According to r2SCAN, C2V5 (C2/c) has a net spin moment of 0.00 Bohr magnetons per atom.
According to revTPSS, Al3Mn (I4/mmm) has a site magnetic moment (max.) of 1.86 Bohr magnetons, a μ_0M_s of 0.38 T, a magnitude of the spin polarization at the Fermi level of 33 % and an energy advantage of parallel spin alignment over the best alternative arrangement of 14 meV per magnetic atom.
According to r2SCAN, the Ca2O3Yb(10-12) surface (P-3m1) has an E_vac − E_F of 2.47 eV.
According to phonons alone in PBEsol, at 300 K, Mo7V (P4/mmm) has an electron mean free path at 300 K of 13.1 nm.
At the r2SCAN, quasi-harmonic to first order level, CCdN2 (R-3m) shows a mean linear thermal expansion coefficient at 300 K from r2SCAN of 10.3 ×10⁻⁶ K⁻¹, a mean linear CTE (300–1000 K, r2SCAN) of 11.2 ×10⁻⁶ K⁻¹, a r2SCAN Grüneisen parameter γ at 300 K of 1.26 and a r2SCAN thermal pressure coefficient at 300 K of 2.73 MPa/K.
At the r2SCAN level, Ag3BO3 (R-3c) (remark: without LO-TO splitting) shows a maximum zone-center phonon frequency (no LO-TO splitting) of 1243 cm^-1.
According to r2SCAN, CaF6Pt (R-3) has a net spin moment of 0.00 Bohr magnetons per atom.
At the r2SCAN level, LiN4Ti4 (I4/m) shows a bulk modulus B_0 of 187 GPa.
According to a photodiode's simulation (drift-diffusion, with HSE06's gap and AMSET on r2SCAN's bands), GeHf3O8 (I-42m) (remark: for evenly absorbed light, since the calculation absorbs none) has a photodiode cut-off frequency of 0.50 GHz and a photodiode saturation current density of 318.7 A/cm².
According to Boltzmann equation in PBEsol, BeCd3O4 (I-42m) (temperature: 300) has an average phonon thermal conductivity at 300 K from Boltzmann transport with the PBEsol functional of 6.19 W m⁻¹ K⁻¹, a smallest eigenvalue of κ_lat (PBEsol, phonon BTE, T = 300 K) of 5.02 W m⁻¹ K⁻¹, a κ_L,max/κ_L,min at 300 K from the PBEsol phonon BTE of 1.35, a PBEsol-BTE average phonon linewidth normalized by frequency at 300 K of 1.81 % and a fraction of lattice thermal conductivity due to wave-like tunneling at 300 K from the Boltzmann transport equation with PBEsol of 2.77 %.
At the PBEsol level, N4YZr3 (Cmmm) shows an intrinsic resistivity at 300 K of 14.3 μΩ cm.
According to HSE06, CuGaMnSe3 (Cm) has a computed minimum vertical gap between the valence and conduction bands of 1.43 eV and a computed band-gap energy (incl. SOC) of 1.43 eV.
According to HSE06, Al4CdO7 (C2/c) has a computed bandgap energy of 4.92 eV.
At the ensemble Monte Carlo (on r2SCAN's valleys corrected by HSE06, with an input set by hand) level, AlSiTe (R-3m) (bands: hse06, direction: fastest, kelvin: 300, field: 20, length: 50, mass: 0.24) (remark: with an input chosen by hand, still rising where the simulation ends) shows an electron v_d,max of 1.08 10⁷ cm/s.
According to r2SCAN, from the optical spectrum, B2 ZnZr (wavelength: 633, thickness: 10) has a Drude plasma frequency of 2.04 eV.
At the PBEsol level, the antiperovskite Er3InN(110) surface shows an E_vac − E_F of 2.74 eV.